Calculated properties

Formula	Symmetry	Case	Theory	Remark	Result
Ni2CuZn5	I4/mmm	Li substituting for Cu, 1 in 4	SevenNet-0 (machine-learned potential)	-	energy of substitution -0.25 eV
(010)-oriented AuNiSr3 surface	C2/m, #12	8.2 Å slab	HSE	-	work function Φ 2.50 eV
(110)-oriented Ir3Sc2Y surface	P4/mmm, #123	4.6 Å slab	HSE	-	work function Φ 3.83 eV
(001)-oriented AsCdNa surface	Pnma, #62	8.0 Å slab	r²SCAN	-	electron affinity (EA) 2.77 eV
BaF8Sr2Zn	P2/m, #10	neutral vacancy on the F sublattice (3-fold site), periodic cell with 36 atoms	GGA-PBEsol	-	net magnetic moment of the simulation cell (spin only) 1 μ_B; largest single-site spin moment (m_max) 0.169 μ_B
Ti5Sb	Cmmm	(010) surface, 13.0 Å film	HSE	doubtful: it includes the strain energy of another functional's geometry	surface formation energy 2.33 J/m2
Mg2Pd9Ta	P4/mmm, #123	neutral N interstitial defect, 24-site supercell, all Δμ = 0 relative to the elemental phases	MS-PBEl	doubtful: it includes the strain energy of another functional's geometry	formation enthalpy 1.50 eV
AgS2	Fmmm, #69	atomically thin sheet, N = 2 layers	rVV10	-	density of states N(E) averaged over approximately EF ± 0.2 eV 0.149 states/eV per atom
(100)-oriented Al4IrNi2Pt surface	I4mm, #107	4.1 Å slab	MACE-MPA-0 (machine-learned potential)	-	surface formation energy 1.60 J/m2
Ga6AlSb7	Cm	neutral Ga vacancy (site 6 of 6), 42-atom cell, from the pure elements	r²SCAN	-	formation enthalpy 2.42 eV
Mg2O4Si	Fd-3m, #227	substitutional Re on the Mg site, sublattice concentration 1/8	GGA-PBEsol	-	net magnetic moment of the simulation cell (spin only) 1 μ_B; largest single-site spin moment (m_max) 0.590 μ_B
As3MoNb	C2/m, #12	-	MACE-MPA-0 (machine-learned potential)	-	formation enthalpy -0.37 eV per atom